First-principles data

Al2Ga2NP3 (space group #42)
functional: revTPSS
remark: doubtful: it includes the strain energy of another functional's geometry
GaAlP2–GaAlN2 mixing energy (P-4m2 endmembers as reference): 96.16 meV/atom